Ca3Ag2In4 (No. 12) was studied in DFT-r2SCAN, where its electrons per atom (filled shells, Ag 4d) equals 9.8, its band centre from the Fermi level (filled shells, Ag 4d) equals -4.87 eV, its electrons per atom (filled shells, In 5s) equals 1.3, its band centre from the Fermi level (filled shells, In 5s) equals -5.56 eV, its electrons per atom (filled shells, In 5p) equals 2.8 and its band centre from the Fermi level (filled shells, In 5p) equals -2.02 eV.
AgTi2(AsO4)3 (No. 167) was studied in DFT-r2SCAN, where its electrons per atom (filled shells, As 4p) equals 1.1, its band centre from the valence band top (filled shells, As 4p) equals -5.79 eV, its electrons per atom (filled shells, O 2p) equals 5.0 and its band centre from the valence band top (filled shells, O 2p) equals -3.44 eV.
Sc6SiTe2 (No. 62) was studied in DFT-r2SCAN, where its electrons per atom (filled shells, Sc 3d) equals 1.9, its band centre from the Fermi level (filled shells, Sc 3d) equals -1.43 eV, its electrons per atom (filled shells, Si 3p) equals 3.5, its band centre from the Fermi level (filled shells, Si 3p) equals -2.45 eV, its electrons per atom (filled shells, Te 5s) equals 1.7 and its band centre from the Fermi level (filled shells, Te 5s) equals -12.56 eV.
W2(PO4)3 (No. 148) was studied in r²SCAN+U, where its electrons per atom (filled shells, W 5d) equals 3.4, its band centre from the valence band top (filled shells, W 5d) equals -4.83 eV, its electrons per atom (filled shells, P 3p) equals 1.0, its band centre from the valence band top (filled shells, P 3p) equals -7.15 eV, its electrons per atom (filled shells, O 2p) equals 5.0 and its band centre from the valence band top (filled shells, O 2p) equals -4.91 eV.
Ba2Ti2F11 (No. 154) was studied in r²SCAN+U, where its electrons per atom (filled shells, Ba 5p) equals 6.0, its band centre from the valence band top (filled shells, Ba 5p) equals -12.77 eV, its electrons per atom (filled shells, Ti 3d) equals 1.8, its band centre from the valence band top (filled shells, Ti 3d) equals -5.45 eV, its electrons per atom (filled shells, F 2p) equals 5.6 and its band centre from the valence band top (filled shells, F 2p) equals -5.80 eV.
Within DFT-r2SCAN, LaAg5Al2 (Immm) is found to have an electrons per atom (filled shells, La 5d) of 2.2, a band centre from the Fermi level (filled shells, La 5d) of -1.97 eV, an electrons per atom (filled shells, La 4f) of 0.1, a band centre from the Fermi level (filled shells, La 4f) of -1.55 eV, an electrons per atom (filled shells, Ag 4d) of 9.8 and a band centre from the Fermi level (filled shells, Ag 4d) of -5.13 eV.
La2YC6 (No. 12) was studied in DFT-r2SCAN, where its electrons per atom (filled shells, C 2p) equals 3.0 and its band centre from the Fermi level (filled shells, C 2p) equals -4.64 eV.
Within DFT-r2SCAN, Nb10Ga6C (P-31m) is found to have an electrons per atom (filled shells, C 2p) of 3.2 and a band centre from the Fermi level (filled shells, C 2p) of -3.89 eV.
Within r²SCAN+U, Ra2GdUO6 (No. 225) is found to have an electrons per atom (filled shells, U 5f) of 2.6, a band centre from the valence band top (filled shells, U 5f) of -1.63 eV, an electrons per atom (filled shells, O 2p) of 4.9 and a band centre from the valence band top (filled shells, O 2p) of -2.87 eV.
AgAsS2 (No. 15) was studied in DFT-r2SCAN, where its electrons per atom (filled shells, Ag 4d) equals 9.8, its band centre from the valence band top (filled shells, Ag 4d) equals -3.10 eV, its electrons per atom (filled shells, As 4s) equals 1.8, its band centre from the valence band top (filled shells, As 4s) equals -10.36 eV, its electrons per atom (filled shells, As 4p) equals 2.7 and its electrons per atom (filled shells, S 3p) equals 4.6.
Within DFT-r2SCAN, V12AuAl3 (No. 47) is found to have an electrons per atom (filled shells, V 3d) of 4.0, a band centre from the Fermi level (filled shells, V 3d) of -1.45 eV, an electrons per atom (filled shells, Au 5d) of 9.4, a band centre from the Fermi level (filled shells, Au 5d) of -6.08 eV, an electrons per atom (filled shells, Al 3p) of 2.6 and a band centre from the Fermi level (filled shells, Al 3p) of -2.67 eV.
La2Pd4Ge3Bi (P-4m2) was studied in DFT-r2SCAN, where its electrons per atom (filled shells, Bi 6p) equals 3.2 and its band centre from the Fermi level (filled shells, Bi 6p) equals -3.59 eV.
Within DFT-r2SCAN, CsGd(NH2)4 (No. 9) is found to have an electrons per atom (filled shells, N 2p) of 4.4, a band centre from the valence band top (filled shells, N 2p) of -2.64 eV, an electrons per atom (filled shells, H 1s) of 0.4 and a band centre from the valence band top (filled shells, H 1s) of -5.57 eV.
BaZnOSe (No. 156) was studied in DFT-r2SCAN, where its electrons per atom (filled shells, Ba 5p) equals 5.8, its band centre from the valence band top (filled shells, Ba 5p) equals -11.00 eV, its electrons per atom (filled shells, Zn 3d) equals 10, its band centre from the valence band top (filled shells, Zn 3d) equals -5.68 eV, its electrons per atom (filled shells, O 2p) equals 5.4 and its band centre from the valence band top (filled shells, O 2p) equals -1.42 eV.
Within DFT-r2SCAN, Ba13Mg2 (P-1) is found to have an electrons per atom (filled shells, Ba 5p) of 6.0 and a band centre from the Fermi level (filled shells, Ba 5p) of -14.70 eV.
Within r²SCAN+rVV10, Ba4BiP (No. 123) is found to have an electrons per atom (filled shells, Ba 5p) of 6.0, a band centre from the Fermi level (filled shells, Ba 5p) of -14.67 eV, an electrons per atom (filled shells, Bi 6s) of 1.8, a band centre from the Fermi level (filled shells, Bi 6s) of -10.63 eV, an electrons per atom (filled shells, Bi 6p) of 4.9 and a band centre from the Fermi level (filled shells, Bi 6p) of -2.18 eV.
Within DFT-r2SCAN, YNi2In4 (No. 62) is found to have an electrons per atom (filled shells, Y 4d) of 2.3, a band centre from the Fermi level (filled shells, Y 4d) of -2.36 eV, an electrons per atom (filled shells, Ni 3d) of 8.9, a band centre from the Fermi level (filled shells, Ni 3d) of -1.67 eV, an electrons per atom (filled shells, In 5s) of 1.1 and a band centre from the Fermi level (filled shells, In 5s) of -5.87 eV.
Within DFT-r2SCAN, BaSrLaBiO6 (No. 16) is found to have an electrons per atom (filled shells, Ba 5p) of 5.9, a band centre from the valence band top (filled shells, Ba 5p) of -10.74 eV, an electrons per atom (filled shells, La 5d) of 1.3, a band centre from the valence band top (filled shells, La 5d) of -1.94 eV, an electrons per atom (filled shells, La 4f) of 0.3 and a band centre from the valence band top (filled shells, La 4f) of -0.95 eV.
La6Rh2O (No. 14) was studied in DFT-r2SCAN, where its electrons per atom (filled shells, O 2p) equals 4.8 and its band centre from the Fermi level (filled shells, O 2p) equals -4.95 eV.
Within r²SCAN+U+rVV10, Rb2KVI6 (No. 148) is found to have an electrons per atom (filled shells, Rb 4p) of 6.0, a band centre from the valence band top (filled shells, Rb 4p) of -10.00 eV, an electrons per atom (filled shells, K 3p) of 6.0, a band centre from the valence band top (filled shells, K 3p) of -12.93 eV, an electrons per atom (filled shells, V 3d) of 3.5 and a band centre from the valence band top (filled shells, V 3d) of -1.58 eV.
Within DFT-r2SCAN, monoclinic Ta6S is found to have an electrons per atom (filled shells, Ta 5d) of 4.0, a band centre from the Fermi level (filled shells, Ta 5d) of -2.15 eV, an electrons per atom (filled shells, S 3p) of 4.3 and a band centre from the Fermi level (filled shells, S 3p) of -6.89 eV.
Within DFT-r2SCAN, Mn3Pd12Ga (No. 123) is found to have an electrons per atom (filled shells, Mn 3d) of 5.4, a band centre from the Fermi level (filled shells, Mn 3d) of -2.89 eV, an electrons per atom (filled shells, Pd 4d) of 9.3, a band centre from the Fermi level (filled shells, Pd 4d) of -2.71 eV, an electrons per atom (filled shells, Ga 4s) of 1.2 and a band centre from the Fermi level (filled shells, Ga 4s) of -6.48 eV.
Within DFT-r2SCAN, BiSnO2F (P21/m) is found to have an electrons per atom (filled shells, Bi 6s) of 1.8, a band centre from the valence band top (filled shells, Bi 6s) of -9.52 eV, an electrons per atom (filled shells, Bi 6p) of 1.3, a band centre from the valence band top (filled shells, Bi 6p) of -4.89 eV, an electrons per atom (filled shells, Sn 5s) of 1.5 and a band centre from the valence band top (filled shells, Sn 5s) of -4.54 eV.
Within DFT-r2SCAN, Hf2BiAs (No. 160) is found to have an electrons per atom (filled shells, Hf 5d) of 3.2, a band centre from the Fermi level (filled shells, Hf 5d) of -3.02 eV, an electrons per atom (filled shells, Bi 6s) of 1.6, a band centre from the Fermi level (filled shells, Bi 6s) of -11.62 eV, an electrons per atom (filled shells, Bi 6p) of 3.6 and a band centre from the Fermi level (filled shells, Bi 6p) of -3.23 eV.
Within DFT-r2SCAN, half-Heusler LiInSn (F-43m) is found to have an electrons per atom (filled shells, In 5s) of 1.2, a band centre from the Fermi level (filled shells, In 5s) of -6.69 eV, an electrons per atom (filled shells, In 5p) of 2.4, a band centre from the Fermi level (filled shells, In 5p) of -3.44 eV, an electrons per atom (filled shells, Sn 5s) of 1.3 and a band centre from the Fermi level (filled shells, Sn 5s) of -7.96 eV.
BaRhSn (No. 129) was studied in DFT-r2SCAN, where its electrons per atom (filled shells, Ba 5p) equals 6.0, its band centre from the Fermi level (filled shells, Ba 5p) equals -14.12 eV, its electrons per atom (filled shells, Rh 4d) equals 8.5, its band centre from the Fermi level (filled shells, Rh 4d) equals -2.48 eV, its electrons per atom (filled shells, Sn 5s) equals 1.6 and its band centre from the Fermi level (filled shells, Sn 5s) equals -7.69 eV.
Within DFT-r2SCAN, Pd5Cu2Au5 (No. 12) is found to have an electrons per atom (filled shells, Pd 4d) of 9.4, a band centre from the Fermi level (filled shells, Pd 4d) of -2.18 eV, an electrons per atom (filled shells, Cu 3d) of 9.8, a band centre from the Fermi level (filled shells, Cu 3d) of -2.08 eV, an electrons per atom (filled shells, Au 5d) of 9.7 and a band centre from the Fermi level (filled shells, Au 5d) of -4.18 eV.
Within r²SCAN+rVV10, Ta(O2)F5 (Imm2) is found to have an electrons per atom (filled shells, Ta 5d) of 2.0, a band centre from the valence band top (filled shells, Ta 5d) of -5.98 eV, an electrons per atom (filled shells, O 2p) of 3.7, a band centre from the valence band top (filled shells, O 2p) of -4.46 eV, an electrons per atom (filled shells, F 2p) of 5.5 and a band centre from the valence band top (filled shells, F 2p) of -4.65 eV.
Ac4N2S3 (Pnnm) was studied in r²SCAN+rVV10, where its electrons per atom (filled shells, S 3p) equals 4.5 and its band centre from the valence band top (filled shells, S 3p) equals -2.42 eV.
Pr(HF)(BF4)2F (No. 11) was studied in DFT-r2SCAN, where its electrons per atom (filled shells, Pr 5d) equals 0.9, its band centre from the valence band top (filled shells, Pr 5d) equals -2.77 eV, its electrons per atom (filled shells, B 2p) equals 0.8, its band centre from the valence band top (filled shells, B 2p) equals -4.63 eV, its electrons per atom (filled shells, H 1s) equals 0.3 and its band centre from the valence band top (filled shells, H 1s) equals -5.86 eV.
Ti2CoPd (No. 123) was studied in DFT-r2SCAN, where its electrons per atom (filled shells, Ti 3d) equals 2.9, its band centre from the Fermi level (filled shells, Ti 3d) equals -2.27 eV, its electrons per atom (filled shells, Co 3d) equals 7.7, its band centre from the Fermi level (filled shells, Co 3d) equals -2.88 eV, its electrons per atom (filled shells, Pd 4d) equals 9.2 and its band centre from the Fermi level (filled shells, Pd 4d) equals -4.13 eV.
Rh3ZnIn2 (P4/mmm) was studied in DFT-r2SCAN, where its electrons per atom (filled shells, Rh 4d) equals 8.6, its band centre from the Fermi level (filled shells, Rh 4d) equals -2.28 eV, its electrons per atom (filled shells, Zn 3d) equals 10, its band centre from the Fermi level (filled shells, Zn 3d) equals -6.99 eV, its electrons per atom (filled shells, In 5s) equals 1.0 and its band centre from the Fermi level (filled shells, In 5s) equals -6.85 eV.